Crystal  Case  Functional  Remark  Common logarithm of the fraction of sites occupied by the intact molecule at equilibrium at 250 °C, disregarding reactions
methylated a-SiO2 slab modeling SiOCH, bearing 2.8 Si-CH3 groups and 1.4 OH groups per nm²  tricarbonyl(trimethylenemethane)ruthenium adsorbed on a full inhibitor layer of 1,3-diisopropylimidazol-2-ylidene (bound by IiPr + H* → C9H17N2*; 0.7 per nm²), 1.45 nm² cell, gas at 10 Pa  transition-state theory on r2SCAN+rVV10  not checked against measurements; one patch of a glass that a learned potential made; the slab may have a lower form; with estimated vibrations  -9.1
amorphous HfO2 with 6.7 OH/nm²  tetrakis(dimethylamido)hafnium adsorbed on a full inhibitor layer of 1-hexyne (bound by BuCCH + OH* → C6H9* + H2O; 5.0 per nm²), 1.19 nm² cell, gas at 10 Pa  transition-state theory on r2SCAN+rVV10  not checked against measurements; one patch of a glass that a learned potential made; with estimated vibrations  -8.5
pristine Ru(0001)  bis(ethylcyclopentadienyl)ruthenium adsorbed on a full inhibitor layer of CF3C2H4SH (bound by CF3C2H4SH → C3H4SF3* + ½ H2; 5.7 per nm²), less one molecule per cell,, 1.57 nm² cell, gas at 10 Pa  transition-state theory on rev-vdW-DF2//r2SCAN+rVV10  not checked against measurements; the reference layer relaxed to a lower form; with estimated vibrations  -9.2
pristine Cu(111)  H2 adsorbed on a full inhibitor layer of butanoic acid (bound by nPrCOOH → C4H7O2* + ½ H2; 6.1 per nm²), 1.48 nm² cell, gas at 10 Pa  transition-state theory on rev-vdW-DF2//r2SCAN+rVV10  r2SCAN+rVV10 missed its lab check on layers' densities and losses  -10.9